Calculated properties

According to r²SCAN+rVV10, the band of the rock of CH3 bonded to C (the highest in wavenumber of 4 such; one mode per cell) at the reacting site after the step AlMe2(OiPr) → AlMe(OiPr)* + Me* on clean (0001) surface of ruthenium (1.0 nm² surface cell) (remark: such values missed their lab check in r2SCAN+rVV10; the product may have lower forms) has a harmonic wavenumber of 1173 cm-1.
According to rev-vdW-DF2, the band of the bend of OH bonded to Si (one mode per cell) at the reacting site before the step O-H* + (O)2HfCl2* → (O)3HfCl* + HCl (earlier: HfCl4 binds at O-H and loses Cl as HCl, then the grafted group loses Cl as HCl to another O-H) on amorphous SiO2 surface model (OH coverage = 4.1 nm⁻²) (1.5 nm² surface cell) (remark: such values missed their lab check in r2SCAN+rVV10; one small patch, and a learned potential made the glass) has a harmonic wavenumber of 884 cm-1.